- substrate-free ZrO2 film with a thickness of 8 cation layers, cut parallel to the (101) plane of the polar Pca21 crystal, polar direction [001], 1×2 periodicity, OH⁻/H⁺ adsorbed on the positive/negative surface, 3 of each ion per 74 Å² cell: PBEsol on r²SCAN+rVV10 geometries (remark: not checked against measurements; sensitive to the arrangement of H) vacuum level on the side the polarization points toward minus that on the opposite side 0.84 eV
- monoclinic HfO2 [P2_1/c], F-F pair (F_O–F_O), lowest formation energy configuration for each q: r2SCAN (remark: the supercell may bias an open shell's anisotropy; not checked against measurements) change in formation energy per unit tensile biaxial strain in the (001) plane for charge state -1 with the Fermi level at the valence band maximum 20 meV/%, dE^f/dε under [100] uniaxial tension, charge state -1, E_F = E_V 26 meV/%